HSE06+D3(BJ) gives rhombohedral ZrSn2Se3S3 in R3 a theoretical E_g (direct) of 1.550 eV.
r²SCAN predicts that rhombohedral BaSrLa2CoTe2O12 in R3 has a net magnetization of 0.16 μ_B/atom.
HSE06 gives rhombohedral BiGaCl6 in R-3 a compression modulus of 24 GPa.
vdW-DF-cx gives rhombohedral FeNi2Au in R-3m a net magnetization of 1.00 μ_B/atom.
N12 gives tetragonal V3Al in P4/mmm a Debye temperature Θ_D from the average sound velocity of 451.7 K.
HSE12s gives orthorhombic InAl3AsPSb2 in I212121 a theoretical energy gap of 1.64 eV.
BEEF-vdW gives tetragonal MnGaAl in P42/mmc a D(E) averaged from about 0.2 eV below to about 0.2 eV above E_F of 0.429 states/eV per atom, a DOS spin polarization near E_F of -9.39 %, a Hill-averaged shear modulus G_H of 66.82 GPa, a Hill Young's modulus E_H of 163.3 GPa, a C11 of 220.9 GPa and a C12 of -3.97 GPa.
r2SCAN+rVV10 gives tetragonal LaYO2Te in I4mm (-2.4% biaxial strain in the (001) plane, other dimensions held) a harmonic mean of the directional hole effective masses of 0.455 m_e, a strain-induced change in total energy of 17.24 meV atom⁻¹ and a half-trace of the in-plane stress tensor (compression negative) of -5.912 GPa.
r²SCAN predicts that AlNb4Mo5 in P4/mmm has a volume per atom of 16.5 Å^3/atom.
vdW-DF-C09 predicts that monoclinic PbSbF5 in Cc has a theoretical energy gap of 4.21 eV.
LDA gives tetragonal MgMnSe2 in P-4m2 (+1% biaxial strain in the (001) plane) an electron band mass of 2.15 m_e.
SevenNet-0 (machine-learned potential) predicts that LaCdPO in R-3m (remark: without LO-TO splitting) has a highest optical phonon frequency at Γ of 409 1/cm.
SevenNet-l3i5 (machine-learned potential) gives trigonal Gd2CN2O2 in P-3m1 a volume per atom of 14.8 Å^3/atom.
HSE06 gives orthorhombic Ir2Rh4Al3Ge3 in Pmmm a D(E) averaged from about 0.4 eV below to about 0.4 eV above E_F of 0.227 states/eV per atom.
MGGAC gives tetragonal LuSb2O4Cl in P4/mmm a theoretical E_g (direct) of 1.914 eV.
r²SCAN gives Co2Cu5Ni5 in C2/m (-0.75% biaxial strain in the (001) plane) a theoretical energy gap of 0.00 eV.
HSE06 gives rhombohedral BaP2HfO6 in R-3 a volume per atom of 15.0 Å^3/atom.
HSE12s predicts that Ir5GaAl4 in P4/mmm has a volume per atom of 13.3 Å^3/atom.
HSE06+D3 predicts that monoclinic CH7N7O4 in Pc (+0.75% biaxial strain in the (001) plane) has a theoretical E_g (direct) of 3.969 eV, a strain-induced change in total energy of -0.047 meV atom⁻¹ and a half-trace of the in-plane stress tensor (compression negative) of 0.067 GPa.
optB88-vdW predicts that orthorhombic indium antimonide in Pmna (remark: doubtful: it includes the strain energy of another functional's geometry) has a formation energy from the elements of 0.09 eV per atom. When InSb (cubic, F-43m) is measured, the formation enthalpy is -30.5 kJ/mol, or -0.158 eV/atom (298 K).
LDA predicts that orthorhombic ZrCuAl in Imma (+1.5% uniaxial strain along [010]) has a D(E) averaged from about 0.2 eV below to about 0.2 eV above E_F of 1.153 states/eV per atom.
MACE-MPA-0 (machine-learned potential) predicts that tetragonal TiNi4In3 in I4/mmm (remark: without LO-TO splitting) has a highest optical phonon frequency at Γ of 209 1/cm.
r²SCAN predicts that rhombohedral Ti2Co3Ir in R-3m (+1.12% shear strain between [11-20] and [0001]) has a mean nearest-neighbor separation of 2.492 Å, a d_min(Ti–first shell) of 2.749 Å and a longest Ti–neighbour distance in the first coordination sphere of 2.936 Å.
HSE06 gives trigonal GaSiO3 in P-31m (+0.75% shear strain between [1-100] and [0001]) a mean nearest-neighbor separation of 1.800 Å, a d_min(Si–first shell) of 1.772 Å and a longest Si–neighbour distance in the first coordination sphere of 1.774 Å.